Simulation summary

* HfZrTi$_{2}$Si$_{2}$Ge$_{2}$ [Pm, no. 6], 1 + 1 superlattice: DFT (PBEsol) V/N 16 Å3/atom
* MnBi2Te4, sheet, two layers, parallel, Te over a deeper Te: r2SCAN+rVV10 maximum atom-resolved spin moment 4.334 μB
* gallium monotelluride, atomically thin sheet, two layers, parallel, Te over a hollow: DFT-LDA (remark: doubtful) electron affinity 4.3 eV
* KLaHfSnO6 [P4mm], 1 + 1 superlattice: DFT (PBEsol) V/N 13 Å3/atom
* NbMoSSeTe2 [P3m1], 1 + 1 superlattice: rev-vdW-DF2 formation energy -0.6 eV/atom
* ordered EuSe₀.₂₅S₀.₂₅Te₀.₅ [#123], m/n superlattice, m = 1, n = 1: DFT (PBEsol) electronic density of states near the Fermi level (within about 0.4 eV) 0.937 states/eV per atom, DOS spin polarization near E$_{F}$ 81.02 %, maximum atom-resolved spin moment 6.598 μB
* Ca$_{2}$PbSn$_{5}$ [Pmmm, no. 47]: DFT (PBE) (remark: doubtful: it includes the strain energy of another functional's geometry) formation energy -0.4 eV/atom
* ordered ZnTe$_{0.5}$Se$_{0.5}$ [P3m1, no. 156]: Stillinger-Weber (force field) elastic constant C$_{44}$ 28.31 GPa, Γ-point frequency of the computational cell's topmost phonon branch 314.3 cm-1, ν$_{H}$ 0.316, speed of sound (longitudinal, polycrystalline) 4.722 km s⁻¹, speed of sound (shear waves, polycrystal) 2.448 km s⁻¹, Debye temperature derived from elastic moduli 276.6 K
* FeCoPdPtB4 [P1], 2 + 2 superlattice: DFT-LDA electronic density of states near the Fermi level (within about 0.4 eV) 0.308 states/eV per atom
* GeSiCSn [P3m1]: DFT (PBEsol) formation energy 0.4 eV/atom
* WSTe, atomically thin sheet, two layers, parallel, S over Te: r2SCAN+D3(BJ) (remark: doubtful) electron affinity 3.1 eV
* TaVCo$_{6}$ [Cmmm, no. 65], 1 + 1 superlattice: PW91 (remark: doubtful: it includes the strain energy of another functional's geometry) formation energy -0.1 eV/atom
* PbCdSeTe [R3m, no. 160]: RPBE (remark: doubtful: it includes the strain energy of another functional's geometry) formation energy -0.4 eV/atom
* Ir$_{2}$Pd$_{3}$ [Immm, no. 71]: DFT (PBEsol) V/N 14 Å3/atom
* InBN2 [P3m1]: PET-OMAD-S (machine-learned potential) V/N 10 Å3/atom
* cubic Laves phase HfZn$_{2}$: DFT (PBE) (remark: doubtful: the average over energy may be far from the value at the Fermi level itself, and can even change the other way) electronic density of states near the Fermi level (within about 0.4 eV) 0.885 states/eV per atom
* Mg$_{3}$AsP [Cmme, no. 67], 1 + 1 superlattice: MACE-MPA-0+D3(BJ) (machine-learned potential) formation energy -0.5 eV/atom
* GST-124, atomically thin sheet: rev-vdW-DF2 lattice constant a 4.236 Å, avg. NN distance r$_{NN}$ 2.979 Å, distance between the outermost atomic planes 11.14 Å
* cobaltous iodide, atomically thin sheet, two layers, parallel, I over a deeper I: HSE06 hybrid DFT maximum atom-resolved spin moment 1.335 μB
* YAuZn [I4mm, no. 107]: DFT (PBEsol) D$_{calc}$ 9.864 g/cm³, avg. NN distance r$_{NN}$ 2.880 Å, lattice constant a 3.567 Å, lattice parameter c 9.293 Å, mean bond length at the Au site for 14-fold coordination 3.145 Å
* AlGaN2 [P-6m2], 1 + 1 superlattice: DFT (PBEsol) calculated band gap 1.7 eV
* SnZnTe$_{2}$, atomically thin sheet, two layers, parallel, Te over Zn: r2SCAN+D3(BJ) (remark: doubtful) electron affinity 5.6 eV
* LaPd$_{2}$GaSb [Pma2, no. 28], 2 + 2 superlattice: r2SCAN meta-GGA electronic density of states near the Fermi level (within about 0.4 eV) 0.500 states/eV per atom
* tungsten(IV) sulfide, atomically thin sheet: PBE+D3(BJ) ionization energy 5.7 eV